V-Ru-Co compound V6RuCo [Pm-3, cubic] by PBEsol → density of states within about 0.2 eV of the Fermi energy 0.867 states/eV per atom
tantalum niobium boride (TaNbB3) [Amm2, orthorhombic], +0.5% uniaxial strain parallel to [010] by PBEsol → density of states within about 0.2 eV of the Fermi energy 0.260 states/eV per atom, E(ε) − E(0) 0.236 meV per atom, axial stress under uniaxial loading (tensile positive) 2.078 GPa
Ir-Co-Al compound IrCoAl2 [P4/mmm, tetragonal], +3% biaxial strain parallel to (001) by PBEsol → density of states within about 0.2 eV of the Fermi energy 0.320 states/eV per atom, ⟨vF⟩ 4.078 10⁵ m/s, spin polarization P close to the Fermi level 20.20 %, maximum local spin moment 0.354 μ_B, E(ε) − E(0) 25.60 meV per atom, avg. in-plane stress (+ = tension) 10.76 GPa
Ta-Pt-Pd compound Ta4Pt5Pd [P4/mmm, tetragonal] by PBEsol → density of states within about 0.2 eV of the Fermi energy 0.626 states/eV per atom
titanium nickel arsenide (Ti6NiAs2) [P-62m, hexagonal] by HSE06 → density of states within about 0.2 eV of the Fermi energy 0.551 states/eV per atom
Ba-Ir-Ga compound BaIrGa2 [P63/mmc, hexagonal] by WC → density of states within about 0.2 eV of the Fermi energy 0.790 states/eV per atom
niobium monoselenide [P-6m2, hexagonal] by OFR2 → density of states within about 0.2 eV of the Fermi energy 0.676 states/eV per atom, ⟨vF⟩ 4.973 10⁵ m/s
Mn-Fe-Pt-Pd compound Mn2FePtPd2 [P4mm, tetragonal], +3% strain along the [110] axis, no transverse cell relaxation by LDA (VWN) (remark: not the ground state) → density of states within about 0.2 eV of the Fermi energy 0.705 states/eV per atom, spin polarization P close to the Fermi level -58.04 %, maximum local spin moment 3.912 μ_B
hafnium chromium aluminum nitride (Hf4CrAlN2) [P-6m2, hexagonal] by r2SCAN (remark: doubtful) → density of states within about 0.2 eV of the Fermi energy 1.031 states/eV per atom
fcc rhodium, -1% biaxial strain parallel to (110) by AM05 → density of states within about 0.2 eV of the Fermi energy 1.249 states/eV per atom, ⟨vF⟩ 6.319 10⁵ m/s, E(ε) − E(0) 5.784 meV per atom, avg. in-plane stress (+ = tension) -6.629 GPa
Mg-Zr-Pd compound MgZrPd2 [P63/mmc, hexagonal] by optPBE-vdW → density of states within about 0.2 eV of the Fermi energy 0.661 states/eV per atom, isotropic shear modulus μ (Hill approximation) 36.82 GPa, E_Hill 100.1 GPa, elastic stiffness coefficient c11 169.6 GPa, elastic stiffness coefficient c12 88.11 GPa, elastic stiffness coefficient c13 89.54 GPa
hafnium manganese phosphide (HfMn2P2) [I4/mmm, tetragonal] by LDA → density of states within about 0.2 eV of the Fermi energy 0.701 states/eV per atom